[LAK on r²SCAN geometries] low-density amorphous structure of InGaZnO4 at 4.75 grams per cubic centimetre, Zn atom (bonded to 4 O; 3.36 Å from the defect) at interstitial H (charge +1; as a hydroxyl; nearest metals In at 2.6 Å, In at 2.6 Å, Ga at 2.8 Å, Zn at 3.4 Å and In at 3.5 Å) (remark: such values missed their lab check; a learned potential made the glass): C_Q (e²qQ/h) of ⁶⁷Zn = 11.0 MHz